First-principles data

| Formula | Symmetry | System | Method | Remark | Result |
|---|---|---|---|---|---|
| BN | F-43m | Si on B's site, charge 0, spin 1/2, about C3v symmetry, nucleus: B with 4 N at 1.54 to 1.57 Å, 2.61 Å from the atom with the most spin, mean of 6 alike | r2SCAN on HSE06 geometries | this charge is never the stable one; the cell is far too small for this state; in a test radical the isotropic part was over 25% off the all-electron value | ¹¹B isotropic HFCC 1.06 MHz; A_dip(¹¹B) (A∥ = A_iso + 2A_dip) 0.67 MHz |
| rutile GeO2 | P42/mnm | Pd on Ge's site, charge -1, spin 1/2, about C2h symmetry, nucleus: Ge with 6 O at 1.86 to 1.92 Å, 3.43 Å from the atom with the most spin, mean of 2 alike | PBEsol on HSE06 geometries | rough, as it's sensitive to the k-mesh; the isotropic part lacks core polarization | a_iso(⁷³Ge) -5.27 MHz; ⁷³Ge dipolar hyperfine constant T (A∥ = a_iso + 2T) -0.12 MHz |
| amorphous GaZnO_x (Ga/Zn = 1/5) | - | O atom (bonded to 4 Zn; 3.30 Å from the defect) at interstitial H (charge -1; as H on metal; nearest metals Zn at 1.6 Å, Zn at 1.6 Å, Zn at 2.8 Å, Zn at 2.9 Å and Zn at 3.2 Å) | DFT (r2SCAN) | such values missed their lab check; a learned potential made the glass; usually not the lowest form at this charge; includes a lasting rearrangement of the glass | oxygen-17 quadrupolar coupling C_Q 2.41 MHz; EFG asymmetry parameter η 0.76 |
| amorphous HfO2 with a surface OH density of 6.7 nm⁻² | - | gain peak (mostly the O-H stretch of hydrogen-bonded OH bonded to two Hf; the higher in wavenumber of 2 such) in the infrared difference spectrum (after less before, reacting groups only, field normal to the surface, 20 cm-1 line width) of the step O-HfCl3* + H2O → O-HfCl2(OH)* + HCl (earlier: HfCl4 binds at O-H and loses Cl as HCl), cell area 1.2 nm² | r2SCAN+rVV10 | not checked against measurements; one small patch, and a learned potential made the glass; the product may have lower forms | IR intensity gained per cell (single-line equivalent at equal height) 27 km/mol |